First-principles data

Formula	Symmetry	Theory	Result
SnGe₂SiO₈	Pm	LDA	electron band mass 0.26 m_e
Co₂Ni₃Cu₂	R3m	EAM (force field)	V/N 11.2 A^3/atom
BaGaSn₄	P3m1	SevenNet-0 (machine-learned potential)	ΔH_f -0.32 eV/atom
FeNi2Al3	P-3m1	PBEsol	V/N 11.6 A^3/atom